cubic Y₂O₃, Bi incorporated on the Y sublattice, charge +2, on the Y site with 6 O at 2.28 Å, atom: Bi with 6 O at 2.14 Å, part of the defect by PBEsol ΔSCF on r²SCAN geometries (remark: such values missed their lab check, which had only other elements; the frozen core may make Bi's shifts too large; less sure, as charge may have moved towards the hole) → Bi 4f BE shift referenced to the bismuth-on-yttrium defect with charge 0 1.07 eV